Task: estimate the r2SCAN result for Na4SiO4 (P-1).
Answer: incompressibility 65 GPa